DFT results

Within r2SCAN meta-GGA, Mg2ScPd2 [C2/m] is found to have a formation energy of -0.63 eV per atom. BaCu2Al3 [P6/mmm] was studied in HSE06 hybrid DFT (remark: doubtful: it includes the strain energy of another functional's geometry), where its formation energy equals -0.24 eV per atom. CaSbNO2 [Ima2] was studied in HSE06 hybrid DFT, where its formation energy equals -1.31 eV per atom. Within SOGGA, ordered Cd0.25Hg0.75S0.75Se0.25 [R3m] is found to have a formation energy of -0.27 eV per atom. ordered LiBeP0.5As0.5 [P-6m2] was studied in N12, where its formation energy equals -0.36 eV per atom. ZnGa2SeS3 [Cm] was studied in r²SCAN+D3(BJ)-ATM (remark: doubtful: it includes the strain energy of another functional's geometry), where its formation energy equals -0.90 eV per atom. ordered BaZr0.5Ti0.5O3 [Fm-3m] was studied in AM05 (remark: doubtful: it includes the strain energy of another functional's geometry), where its formation energy equals -3.34 eV per atom. Within PET-OMAD-S+D3(BJ) (machine-learned potential), ordered Hf0.5Zr0.5S2 [P-3m1] is found to have a formation energy of -1.71 eV per atom. Within r2SCAN meta-GGA, Ag2ZnZrTe4 [I-4] is found to have a formation energy of -0.46 eV per atom. Within r2SCAN meta-GGA, In2Al3As4Bi [R3m] is found to have a formation energy of -0.38 eV per atom. Within r2SCAN meta-GGA, NaK2I3 [I4/mmm] is found to have a formation energy of -1.73 eV per atom. Within rSCAN, Hf3VN [Pm-3m] is found to have a formation energy of -0.73 eV per atom. Within r2SCAN meta-GGA, ordered Sc0.5In0.25Ga0.25N [Cm] is found to have a formation energy of -1.09 eV per atom. Within HSE06 hybrid DFT, B2PSb [Pmc21] is found to have a formation energy of 0.01 eV per atom. Within optB88-vdW, RuPt4 [R-3m] is found to have a formation energy of 0.01 eV per atom. Within PET-OMat-S (machine-learned potential), ordered Ta0.5Nb0.5N [Pmma] is found to have a formation energy of -1.09 eV per atom. LiTaSe3 [R3c] was studied in DFT (PBEsol), where its formation energy equals -0.77 eV per atom. Within DFT-LDA, Ti6InGe [P-6m2] is found to have a formation energy of -0.33 eV per atom. Within PET-OMAD-S (machine-learned potential), ordered Mg0.25Hg0.5Zn0.25Te [R3m] is found to have a formation energy of -0.36 eV per atom. Within DFT (PBEsol), Ti5CrSe6 [P-31m] is found to have a formation energy of -1.01 eV per atom. Ti2Al [Immm] was studied in PBEsol+SOC (remark: doubtful: it includes the strain energy of another functional's geometry), where its formation energy equals -0.30 eV per atom. RbMgAuSe2 [P2/c] was studied in DFT (PBEsol) (remark: doubtful: it relaxed to a cell whose proportions differ from the given one's by over 8%), where its formation energy equals -0.92 eV per atom. La2PdSi3 [Pmm2] was studied in PET-MAD-S 1.6 (machine-learned potential), where its formation energy equals -0.94 eV per atom. NiAu3 [P63/mmc] was studied in DFT (PBEsol), where its formation energy equals 0.08 eV per atom. ordered Rb0.6Na0.2Li0.2I [Imm2] was studied in DFT-LDA (remark: doubtful: it includes the strain energy of another functional's geometry), where its formation energy equals -1.62 eV per atom. Within HSE06 hybrid DFT, TiV3NiZn [I4/mmm] is found to have a formation energy of -0.06 eV per atom. LaIrIn3 [I4mm] was studied in vdW-DF-C09, where its formation energy equals -0.35 eV per atom. Within r2SCAN meta-GGA, BaGe2O5 [P-1] is found to have a formation energy of -2.18 eV per atom. TaNi2Si2 [I4/mmm] was studied in optB86b-vdW, where its formation energy equals -0.49 eV per atom. Sr2AuP [Fm-3m] was studied in PET-OMat-S (machine-learned potential), where its formation energy equals -0.91 eV per atom. When Fe2Si (phase not stated) is measured, the formation enthalpy is -77.9 kJ/mol. Within RPA@PBEsol, Fe2Si [P-3m1] (remark: doubtful: it includes the strain energy of another functional's geometry) is found to have a formation energy of -0.25 eV per atom. As measured, CoAl (CsCl type, Pm-3m) has a formation enthalpy of -26.4 kcal/mol, or -0.572 eV/atom. Within RPA@r²SCAN, CoAl [P213] is found to have a formation energy of -0.34 eV per atom.